First-principles data

According to RPBE//r2SCAN+rVV10, the reaction Zr* + WCl6(g) → [1 W in Zr's place, with 2 Cl adsorbed]* + ZrCl4(g) at a top Zr atom (originally bonded to 6 O) on ZrO₂(-111) (monoclinic phase, bare surface) (cell area 1.33 nm²) (remark: not checked against measurements) has a reaction energy of the conversion of -1.46 eV.
At the ωB97M-V//r2SCAN+rVV10 level, the reaction Mg* + SiCl4(g) → [1 Si in Mg's place, with 2 Cl adsorbed]* + MgCl2(g) at a top Mg atom (originally bonded to 5 O) on bare (100) facet of MgO (cell area 1.41 nm²) (remark: not checked against measurements) shows a reaction energy of the conversion of -0.52 eV.
At the RPBE//r2SCAN+rVV10 level, the reaction Zn* + SnCl4(g) → [1 Sn in Zn's place, with 2 Cl adsorbed]* + ZnCl2(g) at a top Zn atom (originally bonded to 3 O) on unmodified (10-10) surface of B4-type (wurtzite) ZnO (cell area 1.34 nm²) (remark: not checked against measurements) shows a reaction energy of the conversion of -1.10 eV.
At the RPBE//r2SCAN+rVV10 level, the reaction Hf* + WCl6(g) → [1 W in Hf's place, with 2 Cl adsorbed]* + HfCl4(g) at a top Hf atom (originally bonded to 5 O) on bare a-HfO₂ slab (cell area 1.19 nm²) (remark: not checked against measurements; one patch of a glass that a learned potential made) shows a reaction energy of the conversion of -2.82 eV.
According to RPBE//r2SCAN+rVV10, the reaction Ni* + Ga(CH3)3(g) → [1 Ga in Ni's place, with 1 CH3 adsorbed]* + Ni(CH3)2(g) at a top Ni atom (originally bonded to 5 O) on bare (100) facet of NiO (cell area 1.38 nm²) (remark: not checked against measurements; another spin state is close in energy) has a reaction energy of the conversion of 0.62 eV.
According to r2SCAN+rVV10, the reaction In* + TaF5(g) → [1 Ta in In's place, with 2 F adsorbed]* + InF3(g) at a top In atom (originally bonded to 5 O) on (111)-oriented bixbyite In₂O₃ with a clean surface (cell area 1.78 nm²) (remark: not checked against measurements) has a reaction energy of the conversion of 0.49 eV.
According to RPBE//r2SCAN+rVV10, the reaction Ga* + SiCl4(g) → [1 Si in Ga's place, with 1 Cl adsorbed]* + GaCl3(g) at a top Ga atom (originally bonded to 3 O) on bare β-Ga2O3(010) (1.37 nm² cell) (remark: not checked against measurements; the surface is metastable, as it has a lower form) has a reaction energy of the conversion of -2.72 eV.
According to r2SCAN+rVV10, the reaction Sn* + TiF4(g) → [1 Ti in Sn's place]* + SnF4(g) at a top Sn atom (originally bonded to 5 O) on bare rutile SnO2(110) (1.29 nm² cell) (remark: not checked against measurements; sensitive to the slab's thickness) has a reaction energy of the conversion of 1.77 eV.
According to r2SCAN+rVV10, the reaction La* + TiCl4(g) → [1 Ti in La's place, with 1 Cl adsorbed]* + LaCl3(g) at a top La atom (originally bonded to 6 O) on bare hexagonal La2O3(0001) (1.20 nm² cell) (remark: not checked against measurements) has a reaction energy of the conversion of -0.64 eV.
At the ωB97M-V//r2SCAN+rVV10 level, the reaction Y* + SiF4(g) → [1 Si in Y's place, with 1 F adsorbed]* + YF3(g) at a top Y atom (originally bonded to 5 O) on (111)-oriented bixbyite Y₂O₃ with a clean surface (cell area 1.94 nm²) (remark: not checked against measurements) shows a reaction energy of the conversion of 0.37 eV.
At the rev-vdW-DF2//r2SCAN+rVV10 level, the reaction Ti* + MoF6(g) → [1 Mo in Ti's place, with 2 F adsorbed]* + TiF4(g) at a top Ti atom (originally bonded to 5 O) on clean anatase TiO₂ (101) slab (cell area 1.55 nm²) (remark: not checked against measurements) shows a reaction energy of the conversion of -1.96 eV.
According to RPBE//r2SCAN+rVV10, the reaction Si* + TaCl5(g) → [1 Ta in Si's place, with 1 Cl adsorbed]* + SiCl4(g) at a top Si atom (originally bonded to 4 O) on amorphous SiO₂ containing 1.4 free OH per nm² (cell area 1.45 nm²) (remark: not checked against measurements; one patch of a glass that a learned potential made; the site is in a strained three-membered ring; the surface is metastable, as it has a lower form) has a reaction energy of the conversion of 0.04 eV.
At the RPBE//r2SCAN+rVV10 level, the reaction Al* + TaCl5(g) → [1 Ta in Al's place, with 2 Cl adsorbed]* + AlCl3(g) at a top Al atom (originally bonded to 3 O) on bare a-Al₂O₃ slab (cell area 1.11 nm²) (remark: not checked against measurements; one patch of a glass that a learned potential made) shows a reaction energy of the conversion of -1.47 eV.
At the HSE06-D3(BJ)//r2SCAN+rVV10 level, the reaction Ca* + AlCl3(g) → [1 Al in Ca's place, with 1 Cl adsorbed]* + CaCl2(g) at a top Ca atom (originally bonded to 5 O) on bare CaO(100) (1.37 nm² cell) (remark: not checked against measurements) shows a reaction energy of the conversion of -1.14 eV.